B2CTe (space group I-42d), at 5 GPa
functional: DFT-PBEsol
volume: 11.0 Å³ per atom

monoclinic NbAg2LiSe3S (space group #8)
functional: DFT-PBEsol
volume: 27.8 Å³ per atom

monoclinic SnZn2Mg2SiO8 (space group #12)
functional: rigid-ion Morse (force field)
volume: 10.7 Å³ per atom

orthorhombic MgSiPAs (space group #24)
functional: WC
volume: 22.0 Å³ per atom